Calculated properties

ordered Ge0.25Si0.75 [P3m1, trigonal], (11-20) surface, hydrogen-terminated film, 7.7 Å thick
functional: DFT (PBE)
electron affinity χ: 3.17 eV

Li2TaSbO6 [R-3, rhombohedral], (11-20) surface, 7.8 Å thin film
functional: PW91
electron affinity χ: 5.15 eV

tetrataenite (NiFe), (110) surface, 14.0 Å thin film
functional: DFT (PBEsol)
remark: doubtful
spin polarization near the Fermi level: -44.73 %

MgMn [Pm-3m], Zn substituting for Mn, 1 in 16
functional: DFT (PBEsol)
DOS near E_F (about ±0.4 eV): 0.857 states/eV per atom
spin polarization near the Fermi level: -5.31 %
net μ_spin per cell: 4.633 μ_B
max. atomic spin moment m_s: 3.457 μ_B